Computed values

SevenNet-l3i5 (machine-learned potential) gives the NaFe2Sb2(100) surface [I4/mmm, No. 139] (5.2 Å thick) a surface energy σ of 0.71 J/m². MACE-MPA-0+D3(BJ) (machine-learned potential) gives the CdTiTeO6(11-20) surface [P312, No. 149] (7.7 Å thick) a surface energy σ of 1.25 J/m². r²SCAN gives the CaLaYAg(110) surface [P4mm, No. 99] (10.2 Å thick) a surface energy σ of 0.72 J/m². HSE06 predicts that the MnFe3Co(100) surface [Imm2, No. 44] (4.8 Å thick) (remark: doubtful: it includes the strain energy of another functional's geometry) has a surface energy σ of 1.27 J/m². PET-OMat-S (machine-learned potential) predicts that the MnAu2Ga(110) surface [Fm-3m, No. 225] (4.5 Å thick) has a surface energy σ of 0.73 J/m². r²SCAN predicts that the KAuCdS2(010) surface [P2/c, No. 13] (10.7 Å thick) has a surface energy σ of 0.51 J/m². HSE06 predicts that the InGa4As2Sb3(11-20) surface [R3m, No. 160] (8.5 Å thick) (remark: doubtful: it includes the strain energy of another functional's geometry) has a surface energy σ of 0.51 J/m². GGA-PBEsol predicts that the (11-20) surface of ZnMoF6 [R-3] (7.8 Å film) has a surface energy σ of 0.48 J/m². vdW-DF3-opt2 predicts that the CaRu2GeAs(100) surface [I4mm, No. 107] (4.2 Å thick) (remark: doubtful: it includes the strain energy of another functional's geometry) has a surface energy σ of 1.70 J/m². vdW-DF gives the PdNi3B2(110) surface [Fmm2, No. 42] (3.7 Å thick) (remark: doubtful: it includes the strain energy of another functional's geometry) a surface energy σ of 1.50 J/m². SevenNet-l3i5 (machine-learned potential) predicts that the Hg2ZnS3(010) surface [Cmc2_1, No. 36] (3.5 Å thick) has a surface energy σ of 0.14 J/m². PET-MAD-S 1.6 (machine-learned potential) gives the CsSnBi(10-10) surface [P6_3mc, No. 186] (11.9 Å thick) a surface energy σ of 0.42 J/m².